Calculated properties

Within DFT (r2SCAN), the interstitial-type Frank partial dislocation in cubic ZnS [F-43m, No. 216] (b = 1/3⟨111⟩, ξ = ⟨110⟩, SF plane (111), best core geometry from the search, dipole configuration under periodic boundary conditions, core spacing 19 Å) (remark: not checked against measurements) is found to have a length of the shortest zinc-sulfur bond at the Zn core of 2.27 Å, a maximum Zn–S bond length at the Zn core of 2.48 Å, a d_min(Zn-Zn) at the Zn core of 2.38 Å and a longest Zn–Zn bond length in the Zn dislocation core of 2.53 Å.